Simulation summary

crystal & system & method & remark & result \\
\hline
amorphous HfO₂ with 6.7 OH/nm² & reaction O-H* + Hf(NMe2)4 → O-Hf(NMe2)3* + HNMe2 (Hf(NMe2)4 = tetrakis(dimethylamido)hafnium) at a full inhibitor layer of butyltrihydroxysilane (bound by Si(nBu)(OH)3 + OH* → SiC4H11O3* + H2O; 4.2 per nm²), at a gas pressure of 10 Pa, in a 1.19 nm² simulation cell & transition-state theory on optB88-vdW//r2SCAN+rVV10 & not checked against measurements; from a constrained structure, not a true saddle; one patch of a glass that a learned potential made; other bonds change too; the reference layer relaxed to a lower form; with estimated vibrations & log10 of the rate constant of the reaction from the adsorbed state in s⁻¹ (250 °C) -48.1 \\
TiN(100) (clean surface) & RuO4 adsorbed on a full inhibitor layer of 2,2,6,6-tetramethyl-3,5-heptanedione (enol) (bound by Hthd → C11H19O2* + ½ H2; 1.7 per nm²), surface cell area 1.78 nm² & rev-vdW-DF2//r2SCAN+rVV10 & not checked against measurements; its electronic state is in doubt & molecular adsorption energy (negative if bound) -5.60 eV \\